Crystal	Space group	Case	Method	Remark	²⁷Al isotropic hyperfine coupling constant [MHz]	²⁷Al anisotropic hyperfine constant b (A∥ = a + 2b) [MHz]
AlN	-	Si atom occupying an Al lattice site next to the Al vacancy (Si<sub>Al</sub>–V<sub>Al</sub>), charge -1, spin 1/2, about C1 symmetry, nucleus: Al with 4 N at 1.89 to 1.90 Å, 4.62 Å from the atom with the most spin	PBEsol on HSE06 geometries	the isotropic part lacks core polarization	6.16	1.12
α-Al<sub>2</sub>O<sub>3</sub>	#167	C atom occupying an Al lattice site next to a Mg atom occupying an Al lattice site (C<sub>Al</sub>–Mg<sub>Al</sub>), charge -1, spin 1/2, about C1 symmetry, nucleus: Al with 6 O at 1.83 to 2.08 Å, 3.14 Å from the atom with the most spin	HSE06	the isotropic part lacks core polarization	14.4	1.45